Simulation summary

| Compound | Space group | Case | Functional | Remark | Result |
|---|---|---|---|---|---|
| triclinic Bi2O8Se2 | P-1 | - | HSE06+D3 | - | average volume per atom 14.4 A^3/atom |
| monoclinic titanium triselenide (TiSe3) | P2_1/m | - | r²SCAN+rVV10 | - | average volume per atom 21.8 A^3/atom |
| trigonal Pt2Te | P-3m1 | - | r²SCAN+D4 | - | average volume per atom 20.9 A^3/atom |
| (001) monoclinic ordered Mg0.5Cd0.5PS3 surface | C2 | - | r²SCAN+rVV10 | - | ionization energy (IE) calculated with a semilocal XC functional 6.61 eV; semilocal electron affinity χ = E_vac − E_C 3.69 eV |
| orthorhombic aluminum arsenate (AlAsO4) | Cmmm | Si_Al defect | a hydrogen-like model (on r²SCAN+rVV10's band mass) | a hydrogen-like estimate | dopant donor level below the CBM (HSE06) 0.04 eV; deepest defect transition level measured from the nearer of the VBM and CBM (HSE06) 0.04 eV |
| rhombohedral C2NaO2Ti3 | R-3m | - | r²SCAN | - | formation energy from the elements -1.91 eV per atom |
| trigonal BiSb4Te2 | P-3m1 | - | r²SCAN+D4 | - | elongation of the equilibrium crystal shape 1; flatness of the equilibrium crystal shape 3.51; Wulff area ratio A_{hkl}/A_total for the dominant form 65 %; weighted surface energy γ̄ (Wulff shape) 0.25 J m-2; E_form (5 nm NP) -0.018 eV per atom; sphericity of the equilibrium crystal shape 0.68 |
| trigonal AlBiO6W | P3 | - | r²SCAN | - | crystallographic density D_x 7.60 g cm⁻³; ΔE vs. competing phases 31 meV/atom; cohesive energy (E_coh) 5.76 eV per atom |
| cubic Cs3F6Y | Ia-3 | - | r²SCAN+rVV10, harmonic | - | r2SCAN frequency of the lowest optical mode at Γ (negative values denote imaginary frequencies) 26 cm^-1; r2SCAN wavenumber of the highest optical mode at Γ excluding the non-analytical term 446 cm^-1; ω_min at cell-doubling q-points (r2SCAN, negative if imaginary) 25 cm^-1; r²SCAN minimum phonon frequency (negative if imaginary, otherwise set to 0) 0 cm^-1; maximum phonon energy ħω_max (r²SCAN) 447 cm^-1; mode-averaged phonon frequency ω_avg from the r2SCAN meta-GGA 171 cm^-1 |
| rhombohedral As2MgSe2Sr3Zn | R3m | - | HSE06 | - | computed band gap E_g 1.81 eV |
| MnFe4Ga | P-1 | (01-2) surface | r²SCAN | - | workfunction 3.96 eV |
| tetragonal BiHfTa | P4/nmm | - | r²SCAN | - | formation energy from the elements -0.09 eV per atom |
| tetragonal O10Ru2Ta3 | P4_2/mnm | V_O^{0} defect | r²SCAN | - | vacancy-induced Δμ_tot 0.00 Bohr magnetons |
| (011) orthorhombic Cu5MnSe4 surface | Imma | - | r²SCAN | - | workfunction 5.27 eV |
| tetragonal AuTa2W | P4/nmm | - | r²SCAN | - | shear modulus 92 GPa; elastic modulus (E) 244 GPa |
| Sr2YNbO6 | P21/c | - | r²SCAN | - | magnetization M 0.00 μ_B/atom |